Computed values

PBE0-D3(BJ)//ωB97X-D3(BJ) predicts that the gas-phase dissociative electron attachment e⁻ + SiMe3(CH2Ph) → SiMe2(CH2Ph) + CH3⁻ (remark: not checked against measurements) has a minimum energy thermochemically required for the reaction at 0 K of 3.85 eV. PBEsol gives Pd_5 cluster adsorbed on Ru(0001) (lowest-energy structure found, unreacted with the surface) (remark: the same calculation in r2SCAN+rVV10 missed its lab check; a larger cell may hold a lower, longer shape) an energy to remove one atom from the cluster as an isolated adatom of 0.56 eV. rev-vdW-DF2 gives atomic O adsorbed on Mo(110) precovered with 1.7 PhEt per nm² (1.75 nm² cell, PhEt: ethylbenzene) (remark: this method missed its lab check on clean surfaces; the search may have missed a lower arrangement of the layer; the clean surface's cell may differ in width) a ΔE_ads relative to the clean surface (positive = weaker adsorption) of -0.05 eV. optB88-vdW//r²SCAN+rVV10 gives MoF6 adsorbed on a full inhibitor layer of acetic acid (bound by AcOH → C2H3O2* + ½ H2; 7.4 per nm²), less one molecule per cell, on clean (110) surface of tungsten (slab cell with a surface area of 1.48 nm²) (remark: not checked against measurements; the adsorbed precursor is ionized, so this holds only at about one per cell) a molecular E_ads, negative for exothermic adsorption of -1.81 eV. HSE06 predicts that the fluorine-on-oxygen substitutional defect in InGaZnO4 (amorphous) (O site with Ga–O = 2.02 Å and In–O = 2.11, 2.16, 2.29 Å before defect formation) (remark: a learned potential made the glass; not checked against measurements; one site in one model) has a reaction energy ΔE for V_O (charge 0) + ½F2 → filled site (charge +1) with EF at the conduction band minimum (negative if favourable) of -4.68 eV and a reaction energy ΔE for V_O (charge +2) + ½F2 → filled site (charge +1) with EF at the conduction band minimum (negative if favourable) of -4.04 eV. harmonic transition-state theory on RPBE//rev-vdW-DF2 gives the reaction CH3CH(CH3)N* + O* → CH3C(CH3)N* + OH* on the Ni(111) surface a log10 of the forward rate constant in s⁻¹ at 200 °C, per site at unit coverages of 0.8, a log10 of the forward rate constant in s⁻¹ at 300 °C, per site at unit coverages of 3.0, a log10 of the forward rate constant in s⁻¹ at 400 °C, per site at unit coverages of 4.5 and a log10 kb (s⁻¹ per site, unit coverages) at 300 °C of 4.1. RPBE//r²SCAN+rVV10 predicts that the etch step (*O)Si(CH3)3 + HCl(g) → *OH + SiCl(CH3)3(g) (HCl breaking the last Si-O back bond) on α-cristobalite SiO2(101) with 2.4 OSiMe3 and 2.4 OH per nm² (1.63 nm² cell) (remark: not checked against measurements) has a binding energy of the reactant on the surface before reaction (negative if bound) of 0.02 eV, a reaction energy from the separated reactants to the separated products of -1.22 eV, a reaction energy to the adsorbed products, referenced to the separated reactants, excluding desorption of -0.90 eV and a product desorption energy of -0.32 eV. r²SCAN+rVV10 predicts that a freestanding Al2O3 thin film with (100) surfaces and 6 cation layers derived from the bulk θ structure (C2/m) (planes indexed in a 11.8 × 2.9 × 5.6 Å lattice, (2×1) surface mesh, loading of 5 H2O/33 Å² on each face) (remark: not checked against measurements; some molecules are loosely bound and turn easily; sensitive to the arrangement of H) has a percentage change from bulk in the separation of cation layers 1 and 2 (labelled from the surface whose vacuum level is higher) of 0.0 %, a percentage change from bulk in the separation of cation layers 2 and 3 (labelled from the surface whose vacuum level is higher) of 0.1 %, a percentage change from bulk in the separation of cation layers 3 and 4 (labelled from the surface whose vacuum level is higher) of 0.0 %, a percentage change from bulk in the separation of cation layers 4 and 5 (labelled from the surface whose vacuum level is higher) of 0.1 % and a percentage change from bulk in the separation of cation layers 5 and 6 (labelled from the surface whose vacuum level is higher) of 0.0 %. PBE0-D3(BJ) predicts that gaseous NbCl4(NiPr2) has a shortest Nb-Cl distance, centre to ligand of 2.280 angstrom, a d_max(Nb-Cl), center to ligand of 2.361 angstrom, a Nb-N bond length (central atom to ligand) of 1.886 angstrom, an IAO atomic charge at the Nb center of 1.32 e and a QTAIM charge on the central Nb of 2.43 e. HSE06 ΔSCF on r²SCAN+rVV10 geometries gives a surface Si atom (bonded to 3 Si, and to Hf of the adsorbate; 0.2 Å above the adsorbate-free surface's top heavy atom) beside the adsorbed product of the step Si-H* + Hf(NEt2)4 → Si-Hf(NEt2)3* + HNEt2 on Si(100)-(2×1):H with H–Si–Si–H dimers (surface coverage 0.85 nm⁻²) (remark: its lab check passed, but had no case like this; the product may have lower forms) an EB(Si 2p3/2) (adsorbate-free surface E_vac = 0, calibrated to one experimental line) of 103.65 eV and a Si 2p3/2 core-level shift with respect to the substrate line of -0.26 eV. r²SCAN+rVV10 predicts that In single atom + 2 V_Se (adjacent, both top layer) in free-standing 1H-WSe2 monolayer (adsorbed from above) (remark: this method missed its lab check) has a Δz from the sheet mid-plane (positive upward) of 2.84 angstrom. PBEsol predicts that a 3-atom Co cluster on monolayer WSe2 (lowest form found, unreacted with the surface) (remark: the same calculation in r2SCAN+rVV10 missed its lab check; rests on an intact structure that is metastable against reacting with the surface) has a cluster binding energy per atom vs. separated adatoms on the surface (positive = bound) of 0.39 eV, an E/atom above the bulk metal of 2.72 eV and an energy released per atom on forming the adsorbed cluster from free gas-phase atoms (positive if exothermic) of 3.09 eV.